{"formula": "TiRuRhGa (100)", "sg": "F-43m", "case": "top layer half a layer of RuRh, then TiGa", "xc": "DFT-r2SCAN", "mean tensile surface stress (τ_11 + τ_22)/2 [N/m]": 2.5}
{"formula": "cassiterite (tin(IV) oxide)", "case": "defect pair of fluorine incorporated on the oxygen sublattice and fluorine incorporated on the oxygen sublattice", "xc": "DFT-HSE06", "net spin magnetic moment m_s at defect charge +2 [μ_B]": 0}
{"formula": "Sc3Se4 (010)", "sg": "Cmmm", "case": "top layer ScSe2, then Sc2Se2 and, on the other side, top layer Sc2Se2, then ScSe2", "xc": "DFT-r2SCAN", "average surface energy [J/m²]": 0.58, "average isotropic surface stress (positive = tensile) [N/m]": 1.1}
{"formula": "Sr2YSbO6", "sg": "P2_1/c", "case": "tungsten incorporated on the antimony sublattice", "xc": "r2SCAN with HSE06 band edges", "remark": "further charges may be stable", "PL FWHM (300 K, hole capture, initial charge 0) [eV]": 0.71}
{"formula": "LaNb7O19 (10-10)", "sg": "P321", "case": "top layer 2 O, then O and 3 O, from the bulk band edges", "xc": "DFT-HSE06", "EA [eV]": 3.78}
{"formula": "BaGa2O3S", "sg": "Imm2", "case": "(010) surface, ending in 2 O over 2 Ga, from the bulk band edges", "xc": "DFT-HSE06", "IP [eV]": 7.63}
{"formula": "YNi2Si", "sg": "Pnma", "case": "dilute V impurity", "xc": "DFT-r2SCAN", "remark": "it replaces Si", "ΔH_sol at saturation [eV]": 1.18, "volume change [Å³ per solute atom]": 4.2, "magnetic moment m of the solute [μ_B]": 1.1}
{"formula": "low-cristobalite gallium(III) phosphate (001)", "case": "top layer half a layer of Ga, then O, from the bulk band edges", "xc": "DFT-r2SCAN", "IP [eV]": 8.81}
{"formula": "Ca3SeS2", "sg": "P-3m1", "case": "selenium vacancy", "xc": "r2SCAN with HSE06 band edges", "remark": "further charges may be stable", "E_ZPL (electron capture, initial charge +2) [eV]": 1.59, "relaxation energy for electron capture in charge state +2 [eV]": 0.53, "average phonon energy ⟨ħω⟩ for electron trapping at a defect of charge +2 [meV]": 26, "Huang–Rhys factor (lower bound) for electron capture in the +2 charge state": 20.6, "classical electron capture barrier ΔE_b (initial charge +2) [eV]": 0.52, "luminescence band maximum for radiative capture of an electron by the defect with charge +2 [eV]": 1.06}
{"formula": "SrNb4O11", "sg": "P6_322", "case": "strontium vacancy, in the growth that favours it most", "xc": "r2SCAN with HSE06 band edges", "remark": "further charges may be stable", "formation energy with the Fermi level at midgap [eV]": 1.64}
{"formula": "Sc3Co2Ge3 (100)", "sg": "Cmcm", "case": "top layer Sc3Co2Ge3, then Sc3Co2Ge3", "xc": "DFT-r2SCAN", "displacement of surface cobalt atoms away from the middle of the slab [angstrom]": -0.04}
{"formula": "gallia", "case": "interstitial fluorine diffusion, β-phase, q = -1", "xc": "RPA+ on HSE06's orbitals", "remark": "this method missed its lab check", "E_m along [0 1 0] [eV]": 0.58}